Simulation summary

[r2SCAN+rVV10] amorphous Si-Zr-O-N (cation ratio Si:Zr = 75:25, N/(N+O) = 0.14) (remark: a learned potential made the glass): dens. = 3.13 g/cc